With rev-vdW-DF2, we obtain for the band of the bend of CH bonded to two C and Ir (mixed with the twist of CH2 bonded to two C; the 3rd highest in wavenumber of 8 such; one mode per cell) at the reacting site after the step O-H* + Ir(EtCp)(cod) → O-Ir(cod)* + EtCpH (cod = 1,5-cyclooctadiene) on hydroxylated (101) face of α-cristobalite SiO2 with 4.9 OH nm⁻² present as single silanols (1.6 nm² supercell) (remark: such values missed their lab check in r2SCAN+rVV10; the product may have lower forms) a harmonic wavenumber of 1153 cm-1.